First-principles data

wurtzite aluminum nitride, (Si_Al + v_Al) complex, charge +1, spin 3/2, about C1 symmetry, nucleus: Al with 4 N at 1.87 to 1.92 Å, 5.05 Å from the atom with the most spin
functional: PBEsol on HSE06 geometries
remark: the ground state is unsure
quadrupole coupling eQVzz/h of ²⁷Al: -3.29 MHz
net spin on the atom (in its Voronoi cell): 0.002 electrons

sapphire (alumina), Irᵢ center, charge -2, spin 1/2, about C1 symmetry, nucleus: Al with 5 O at 1.80 to 2.20 Å, 2.29 Å from the atom with the most spin
functional: DD-PBE0 on HSE06 geometries
remark: a lower, rearranged state exists
quadrupole coupling eQVzz/h of ²⁷Al: -15.8 MHz
net spin on the atom (in its Voronoi cell): 0.016 electrons

sinoite (disilicon dinitride oxide), (Al_Si + B_Si) complex, charge +1, spin 3/2, about C1 symmetry, nucleus: Al with 1 O at 1.67 Å and 3 N at 1.79 to 1.90 Å, part of the defect, 1.89 Å from the atom with the most spin
functional: HSE06
quadrupole coupling eQVzz/h of ²⁷Al: -10.4 MHz
field-gradient asymmetry η: 0.67
net spin on the atom (in its Voronoi cell): -0.003 electrons
net s spin on the atom (in its PAW sphere): -0.006 electrons
net p spin on the atom (in its PAW sphere): -0.011 electrons
net d spin on the atom (in its PAW sphere): 0.004 electrons

hexagonal La2O3 (space group P-3m1), Al on La's site next to a vacancy of O, charge -1, spin 1/2, on the O site with 4 La at a mean 2.39 Å, about Cs symmetry, nucleus: Al with 3 O at 1.84 to 1.86 Å, part of the defect, 3.93 Å from the atom with the most spin
functional: PBEsol on HSE06 geometries
quadrupole coupling eQVzz/h of ²⁷Al: 7.52 MHz
net spin on the atom (in its Voronoi cell): -0.005 electrons

4H-SiC (space group P63mc), Al on Si's site next to Be on Si's site, 4H polytype, charge 0, spin 1/2, on the hexagonal site of Si and the quasi-cubic site of Si, about Cs symmetry, nucleus: Al with 4 C at 1.95 to 2.08 Å, part of the defect, 4.46 Å from the atom with the most spin
functional: DD-PBE0 on HSE06 geometries
remark: the ground state is unsure; may be spin-contaminated
quadrupole coupling eQVzz/h of ²⁷Al: 10.6 MHz
net spin on the atom (in its Voronoi cell): -0.011 electrons